First-principles data

At the DFT (PBEsol) level, PtCdSeTe in P4/mmm, no. 123 (remark: without LO-TO splitting) shows a highest optical phonon frequency at Γ of 179 cm-1.

At the MACE-MPA-0+D3(BJ) (machine-learned potential) level, In3AlO6 in R3 (remark: without LO-TO splitting) shows a highest optical phonon frequency at Γ of 626 cm-1.

According to PET-OMat-S (machine-learned potential), Fe3Co3Ni2 in Pmmm, no. 47 (remark: without LO-TO splitting) has a highest optical phonon frequency at Γ of 285 cm-1.

According to SevenNet-l3i5 (machine-learned potential), NaMgSb in P4/nmm (remark: without LO-TO splitting) has a highest optical phonon frequency at Γ of 221 cm-1.

According to DFT (PBEsol), Ge2ZrTiO6 in Fm-3m, no. 225 (remark: without LO-TO splitting) has a highest optical phonon frequency at Γ of 888 cm-1.

At the GFN1-xTB (tight binding) level, Ga2AlBAs4 in P3m1, no. 156 (under uniaxial strain of -4.5% in the [1-100] direction, other dimensions fixed) (remark: without LO-TO splitting) shows a highest optical phonon frequency at Γ of 608 cm-1.

At the DFT (PBE) level, L12 PdAu3 in Pm-3m, no. 221 (remark: without LO-TO splitting) shows a highest optical phonon frequency at Γ of 157 cm-1.

At the DFT (PBEsol) level, InGaO3 in R3c, no. 161 (-0.8% (0001) biaxial strain) (remark: without LO-TO splitting) shows a highest optical phonon frequency at Γ of 642 cm-1.